zinc-blende SiGe [F-43m], Sb(Si)–P(Ge), an ordered alloy, charge +1, spin 1/2, about C3v symmetry, nucleus: Sb with 3 Ge at 2.61 Å and 1 P at 2.76 Å, part of the defect, 2.76 Å from the atom with the most spin / r²SCAN on HSE06 geometries (remark: the isotropic part lacks core polarization; in a test radical the isotropic part was over 25% off the all-electron value) / isotropic ¹²¹Sb hyperfine coupling a 3031 MHz / axial ¹²¹Sb hyperfine coupling b (A∥ = a + 2b) 118 MHz
C [Fd-3m], Sb(C), charge 0, spin 1/2, about C3v symmetry, nucleus: Sb with 7 C at 1.87 to 2.58 Å, part of the defect and with the most spin / HSE06 (remark: the cell is far too small for this state; the isotropic part lacks core polarization) / isotropic ¹²¹Sb hyperfine coupling a 74.3 MHz / axial ¹²¹Sb hyperfine coupling b (A∥ = a + 2b) 55.9 MHz